Simulation summary

Cl adatom on free-standing phosphorene by rev-vdW-DF2 (remark: such values missed their lab check) → trap level Et − Ev (+1/0) -0.20 eV, trap depth Ec − Et (+1/0) 0.98 eV, CTL (+1/0) w.r.t. vacuum -5.35 eV, trap level Et − Ev (0/-1) 0.68 eV, trap depth Ec − Et (0/-1) 0.11 eV, CTL (0/-1) w.r.t. vacuum -4.48 eV
elementary step CH₂CNHC* + * → CH₂CNC* + H* on Co(0001) by harmonic transition-state theory on optB88-vdW//rev-vdW-DF2 (remark: the same calculation in rev-vdW-DF2 missed its lab check on barriers) → lg(k_fwd/s⁻¹) at 200 °C 2.2, lg(k_fwd/s⁻¹) at 300 °C 4.2, lg(k_fwd/s⁻¹) at 400 °C 5.5, log10(k_rev/s⁻¹) at 300 °C, per site at unit coverages 2.9
low quartz (silica), carbon dopant on an oxygen site (C_O), charge +1, spin 1/2, about C1 symmetry, nucleus: Si with 3 O at 1.58 to 1.86 Å and 1 C at 1.84 Å, part of the defect, 1.84 Å from the atom with the most spin by r2SCAN on HSE06 geometries (remark: this charge is never the stable one) → Voronoi spin population of the atom 0.016 electrons
(0001) surface of β-Si₃N₄ covered by 6.0 NH₂ and 6.0 NH per nm², reaction N-InMe2* + NH3 → N-InMe(NH2)* + CH4 (co-reactant's ligand exchange; following N-H* + InMe3 → N-InMe2* + CH4; the grafted In is bonded to one N and two NH2 of the surface), surface supercell of 1.50 nm² by transition-state theory on RPBE//r2SCAN+rVV10 (remark: r2SCAN+rVV10 missed its lab check on barriers) → log10 r (r in s⁻¹ per free site), from the gas phase at 1 Torr and 100 °C -14.8, log10 r (r in s⁻¹ per free site), from the gas phase at 1 Torr and 200 °C -11.1, log10 r (r in s⁻¹ per free site), from the gas phase at 1 Torr and 300 °C -8.7, log10 r (r in s⁻¹ per free site), from the gas phase at 1 Torr and 400 °C -7.0
Rh(111) with 4.0 Cl per nm² on its terrace, etch step *RhCl2 + *Cl → RhCl3(g) (the Rh is an adatom, and takes Cl from the terrace), 0.99 nm² cell by r2SCAN+rVV10 (remark: not checked against measurements; its electronic state is in doubt; r2SCAN+rVV10's magnetism here may be an artefact) → reaction energy to the adsorbed product in its lowest form found -0.01 eV
gaseous NiPr, name: isopropylnitrene by binary-encounter-Bethe (BEB) theory on Hartree-Fock orbitals with an ωB97M-V threshold (remark: not checked against measurements) → Maxwellian-averaged ionization rate coefficient at an electron temperature of 2 eV 1.3e-16 m³/s, Maxwellian-averaged ionization rate coefficient at an electron temperature of 3 eV 1.2e-15 m³/s, Maxwellian-averaged ionization rate coefficient at an electron temperature of 5 eV 9.4e-15 m³/s, Maxwellian-averaged ionization rate coefficient at an electron temperature of 10 eV 5.7e-14 m³/s
LaPd₂Si₂ (I4/mmm, no. 139) by PBEsol + Boltzmann transport (remark: the same calculation in r2SCAN missed its lab check) → ρph along the a axis at 373 K 34.4 μΩ-cm, ρph along the c axis at 373 K 14.5 μΩ-cm, directionally averaged electron-phonon resistivity at 373 K 23.6 μΩ-cm
one Sc atom on suspended single-layer 1H-MoSe₂ with a vacancy cluster of one Mo plus its six nearest-neighbour Se atoms by HSE06+rVV10 on r2SCAN+rVV10 geometries (remark: the same calculation in r2SCAN+rVV10 missed its lab check; may not be converged; includes a lasting relaxation of the sheet; the empty opening is metastable) → ETS (through-sheet penetration, free atom = 0) -6.39 eV, transition-state energy for passing through the sheet, relative to an adatom on the pristine sheet -4.78 eV
Sr2Rh5B4 (Fmmm), r2SCAN structure, axes a < b < c by r2SCAN + Boltzmann transport with a constant relaxation time (remark: this method missed its lab check on Hall coefficients for a constant mean free path) → initial slope dρ_H/dB of the ordinary Hall resistivity for B ∥ a at 295 K (negative if electron-like) 3.71 ×10⁻¹⁰ m³/C, ordinary low-field Hall coefficient RH for B ∥ b at 295 K (negative for electrons) 7.19 ×10⁻¹⁰ m³/C, ordinary part of the weak-field Hall coefficient at 295 K for H//c (RH < 0 if electron-like) 7.30 ×10⁻¹⁰ m³/C, direction-averaged ordinary low-field Hall coefficient RH at 295 K (negative for electrons) 6.07 ×10⁻¹⁰ m³/C
m-hafnium oxide, palladium dopant on a hafnium site (Pd_Hf) by r2SCAN → nearest-neighbour distance dNN of Pd (neighbour: O), charge -2 1.97 Å, distance of the Pd atom from the lattice site, charge -2 0.79 Å, nearest-neighbour distance dNN of Pd (neighbour: O), charge -3 2.07 Å, distance of the Pd atom from the lattice site, charge -3 0.80 Å, nearest-neighbour distance dNN of Pd (neighbour: O), charge -4 1.96 Å, distance of the Pd atom from the lattice site, charge -4 1.26 Å
clean amorphous InGaZnO₄, W atom (bonded to 6 C, and to Ga of the surface) of intact adsorbed W(CO)6, 0.86 nm⁻² coverage by r2SCAN on r2SCAN+rVV10 geometries (remark: one small patch, and a learned potential made the glass; a bond of the surface opens) → Q_Bader of W (ground state) 1.48 e, Bader charge on W in the core-hole state, including the charge of the hole 1.17 e, Bader electron gain ΔN of the adsorbate in response to core ionization (overestimates the transferred charge) 0.31
gas-phase dissociative ionization e⁻ + Al(hfac) → Al + hfac⁺ (rearranged) + 2 e⁻, hfac: hexafluoroacetylacetonato by B2GP-PLYP-D3(BJ)//ωB97X-D3(BJ) (remark: not checked against measurements) → minimum energy thermochemically required for the reaction at 0 K 15.39 eV
gas-phase electron-impact dissociative ionization e + RuCl₂ → RuCl⁺ + Cl + 2e by ωB97M-V//ωB97X-D3(BJ) (remark: not checked against measurements) → minimum energy thermochemically required for the reaction at 0 K 12.11 eV
the gas-phase reaction Zn(iPr)2 → Zn(iPr) + iPr by r2SCAN-D4//PBE0-D3(BJ) (remark: the same calculation in ωB97M-V missed its lab check) → BDE_298 221.0 kJ mol⁻¹
elementary step (CH₃)₂NNH₂* + * → CH₃N(CH₂)NH₂* + H* on Cu(111) by optB88-vdW//rev-vdW-DF2 (remark: the same calculation in rev-vdW-DF2 missed its lab check) → Ea from the adsorbed reactant 1.23 eV, transition-state energy referenced to the vapour-phase reactant 0.27 eV
aqueous cleavage of the Si-Si bond of SiF-Si under the dimer of a nine-atom cage cut from Si(100) and capped with H (a cluster model of silicon) by F⁻, 3 additional explicit H₂O, etchant at 1 mol L⁻¹, associative reaction path by r2SCAN-D4/SMD//B3LYP-D4 (remark: this method missed its lab check; the change with temperature is unreliable; rough, as its top isn't a saddle) → log10 of the pseudo-first-order Eyring rate constant per bond in s⁻¹ at 80 °C and 1 mol/L etchant 1.7
SiC (P63mc), 4H polytype, in tension along [10-11], other stresses relaxed by r2SCAN → elastic strain energy per atom under a tensile strain of 1% 1.5 meV per atom, elastic strain energy per atom under a tensile strain of 2.5% 9.2 meV per atom, elastic strain energy per atom under a tensile strain of 5% 35.6 meV per atom, elastic strain energy per atom under a tensile strain of 7.5% 77.2 meV per atom, elastic strain energy per atom under a tensile strain of 10% 131.8 meV per atom, elastic strain energy per atom under a tensile strain of 12.5% 197.2 meV per atom
Ce-doped polar orthorhombic HfO₂ (Pca2₁) with Ce on 6.25% of cation sites, (001) film, in-plane biaxial strain -1%, a single quasi-random Hf₃₀Ce₂O₆₄ configuration, best (lowest) unconstrained path found for reversing P in 32 f.u. by r2SCAN+rVV10 (remark: not checked against measurements) → switching barrier Eb 39.1 meV per formula unit
w-AlN:B with B at 16.7% of cation sites, (0001) film, in-plane biaxial strain 0%, a single quasi-random Al₄₀B₈N₄₈ configuration, best (lowest) unconstrained path found for reversing P in 48 f.u. by r2SCAN (remark: not checked against measurements) → switching barrier Eb 77.9 meV per formula unit
wurtzite GaN (P63mc), Se on N's site, with the pure elements as reservoirs by rev-vdW-DF2 with HSE06 band edges (remark: not converged with the cell's size; not checked against measurements) → formation energy (EF = Eg/2) 2.03 eV, lowest-formation-energy charge state at midgap 1 e
an O vacancy with added N near the interface of amorphous Al2O3 on amorphous In3GaZn2O8, 0.6 Å into the amorphous In3GaZn2O8 from interface 2 by r2SCAN (remark: one site in one model; a lower structure may be missing; includes a wider rearrangement of the stack; not checked against measurements) → binding energy with respect to atomic N (positive = exothermic binding), q = +2 → +2 3.13 eV, N binding energy with EF at the valence band edge of a-In₃GaZn₂O₈ (free-atom reference, positive = bound) 3.86 eV, binding energy of N relative to a free N atom (positive if bound), Fermi level at midgap of amorphous In₃GaZn₂O₈ 3.27 eV
hydroxylated rutile SnO2(110), with 4.7 terminal OH and 4.7 bridging OH per nm², reaction O-H* + O-InMe2* → (O)2InMe* + CH4 (later ligand exchange; following O-H* + InMe3 → O-InMe2* + CH4; the grafted In is bonded to one O and one OH of the surface), 1.29 nm² cell by r2SCAN+rVV10 (remark: this method missed its lab check on barriers; sensitive to the slab's thickness) → reaction barrier 1.13 eV, energy barrier of the reverse surface reaction, from adsorbed products 1.68 eV
clean W(110), reaction [CH2O]* + Ru(EtCp)2 → EtCp* + [CH2O]Ru(EtCp)* (Ru(EtCp)2 = bis(ethylcyclopentadienyl)ruthenium) at a full inhibitor layer of trimethoxy(propyl)silane (bound by Si(nPr)(OMe)3 → SiC5H13O2* + CH2O* + ½ H2; 2.0 per nm²), in-plane cell area 1.48 nm², pressure of the gas 10 Pa by transition-state theory on r2SCAN+rVV10 (remark: not checked against measurements; from a constrained structure, not a true saddle; with estimated vibrations) → log10 of the prefactor of the reaction from the adsorbed state in s⁻¹ at 250 °C 12.6, decadic logarithm of the rate coefficient in s⁻¹ for reaction out of the adsorbed state at 250 °C -40.0
electron-impact ion-pair formation from gas-phase GeF₂(OH) giving GeF(OH)⁺ and F⁻ by B2GP-PLYP-D3(BJ)//ωB97X-D3(BJ) (remark: not checked against measurements) → minimum energy thermochemically required for the reaction at 0 K 10.15 eV
F-covered TiN(100) at a coverage of 22.4 F atoms/nm², starting from the clean surface, cell area 0.71 nm² by r2SCAN+rVV10 (remark: a rebuilt layer, which a real surface needn't reach; the slab may be too thin) → avg. Bader charge of added F (bonded to 2 Ti, ≥1 of them > 0.6 Å above it) -0.75 e, mean bonded F–Ti interatomic distance for introduced fluorine (coordinated by 2 Ti, at least one exceeding its height by more than 0.6 Å) 1.975 Å
titanium trialuminide (I4/mmm, no. 139), fluorine diffusing interstitially, easiest diffusion direction, lying in (001) by RPBE + harmonic transition-state theory on rescaled r2SCAN geometries and vibrations (remark: not checked against measurements) → log₁₀[D(100 °C)/(m² s⁻¹)] -9.1, log₁₀[D(400 °C)/(m² s⁻¹)] -8.2, log₁₀[D(800 °C)/(m² s⁻¹)] -7.7, activation energy for diffusion from the Arrhenius slope at 400 °C 0.15 eV, common logarithm of the diffusion frequency factor D₀ in m²/s at 400 °C -7.0
an adatom of S on free-standing monolayer WS2 (2H) under 4% biaxial tension by dielectric-dependent range-separated hybrid r2SCAN → q at EF = E_VBM + Eg/2 0.00 e, only thermodynamically stable charge state 0.00 e
GaAl₇N₈ (Cm, no. 8), oxygen interstitial (Oᵢ), alloy with ordered site occupancies, growth conditions best suited to forming the defect, μ_O − μ_O(elemental) = -4.03 eV by r2SCAN with HSE06 band edges (remark: a lower state may be missing; not checked against measurements) → formation energy E_f of the defect with charge +2 for a Fermi level at the top of the valence band 4.67 eV, formation energy E_f of the defect with charge +1 for a Fermi level at the top of the valence band 4.22 eV, formation energy E_f of the defect with charge 0 for a Fermi level at the top of the valence band 5.35 eV, formation energy E_f of the defect with charge -1 for a Fermi level at the top of the valence band 9.26 eV, formation energy E_f of the defect with charge -2 for a Fermi level at the top of the valence band 11.80 eV, formation energy (EF = Eg/2) 5.35 eV
surface reaction CHC_ads → CH_ads + C_ads over Mo(321) by optB88-vdW//rev-vdW-DF2 (remark: not checked against measurements) → reaction energy with each species adsorbed separately 0.27 eV
spinel CuRh₂S₄, r2SCAN-relaxed structure by r2SCAN + Boltzmann transport with a constant mean free path (remark: not checked against measurements) → relative resistivity change in a transverse magnetic field (orbital effect, averaged over three axes, B times mean free path of 100 T nm) 2.5 %, relative resistivity change in a transverse magnetic field (orbital effect, averaged over three axes, B times mean free path of 1000 T nm) 70 %, orbital Δρ∥/ρ0 averaged over three axes at Bℓ = 100 T·nm 1.2 %, orbital Δρ∥/ρ0 averaged over three axes at Bℓ = 1000 T·nm 22 %
In-Ga-Zn oxide (amorphous, 3:1:1 metal atomic ratio), Zn atom (neighbours O at 1.91, 1.99 and 2.00 Å; H at 1.62 Å; nearest metal In at 3.01 Å; 1.62 Å from the defect) at an O vacancy holding one H (charge -1; as H on metal; the missing O was bonded to 2 In and 1 Zn; nearest metals Ga at 1.1 Å, Zn at 1.8 Å, Zn at 2.0 Å, In at 3.3 Å and Zn at 3.4 Å) by r2SCAN (remark: such values missed their lab check; a learned potential made the glass; it may ionize in a larger cell; metals trap two of the electrons, and in HSE06 such forms are almost never as stable as charge +1) → C_Q(⁶⁷Zn) 15.6 MHz, quadrupolar asymmetry 0.47
Si2Cl6 adsorbed on Ni/Si-terminated NiSi(111) by rev-vdW-DF2 → longest chlorine-silicon bond length in the adsorbate 2.06 Å, intra-adsorbate Si–Si bond length 2.37 Å